DFT results

r2SCAN with HSE06 band edges run on Sr2Sb2O2Se3 [C2/m], Te-for-Sb substitution (TeSb), in the growth regime where the defect forms most readily (remark: further charges may be stable; By its imaginary polar vibration the perfect crystal would distort at 0 K, and these numbers are for the undistorted form) finished: formation energy at the VBM for charge state +1 = 0.52 eV, formation energy at the VBM for charge state 0 = 1.04 eV, formation energy at the VBM for charge state -1 = 1.44 eV
r2SCAN+rVV10 run on ordered CdTe0.5Se0.5 [P3m1], neutral Te monovacancy (VTe), Te-rich finished: total moment difference (final − initial) = 0.0 μB
r²SCAN run on BaAg2SnS4 [I222], (010) face, terminated by 2 S over BaAg2Sn finished: specific surface energy = 0.30 J/m^2
HSE06 run on α-GeSe, Li-for-Ge substitution (LiGe) finished: trap level E_t − E_v (-/0) = 0.04 eV, trap depth E_c − E_t (-/0) = 1.31 eV
r²SCAN run on YNi2Al3 [P6/mmm], isolated Pt solute atom (remark: it replaces Ni; with a chemical potential of -0.97 eV for the replaced atom) finished: heat of solution ΔH_sol from the pure element = -2.22 eV
r2SCAN with HSE06 band edges run on IrPTe [Pbca], Se on P's site, in the growth that favours it most (remark: further charges may be stable) finished: formation energy at the VBM for charge state +1 = -0.23 eV, formation energy at the VBM for charge state 0 = 1.27 eV
r²SCAN run on Nb5Ni4P4 [I4/m], (110) face, terminated by Ni over NbNiP finished: WF = 4.12 eV
r2SCAN with HSE06 band edges run on Ca2Pt3O8 [R-3m], Y-for-Ca substitution (YCa), μ_i fixed by the host's decomposition phases (remark: further charges may be stable) finished: defect formation enthalpy with the Fermi energy at midgap = 1.05 eV
r2SCAN with HSE06 band edges run on SbO(AsO4) [P212121], Cl-for-O substitution (ClO), Wyckoff site 4a, x = 0.05, y = 0.5, z = 0.97 finished: E_ZPL (hole capture, initial charge -1) = 2.56 eV, Franck-Condon shift d_FC for capture of a hole by a center of charge -1 = 0.93 eV, average phonon energy for hole capture in charge state -1 = 62 meV, lower bound on the Huang–Rhys factor S for hole capture in charge state -1 = 14.9, classical barrier height E_b for nonradiative h⁺ capture at q = -1 = 0.71 eV, peak emission energy E_em for hole capture at charge -1 (if radiative) = 1.63 eV
r2SCAN+rVV10 run on BeTe [R-3m] finished: energy of exfoliation = 10.3 meV/Å^2, E_exf per atom = 35 meV atom⁻¹, interlayer binding energy for an energetically more favourable stacking = 15.9 meV/Å^2
r2SCAN with HSE06 band edges run on Sr3B2S6 [C2/c], Cl-for-S substitution (ClS), on the 8f position with (x, y, z) = (0.22, 0.31, 0.78) finished: emission linewidth at room temperature for hole capture by the 0 charge state = 0.63 eV
r²SCAN run on Cu2HgSiTeS3 [Cm], self-localized electron (remark: no self-trapped carrier was found) finished: trapping energy = 0.00 eV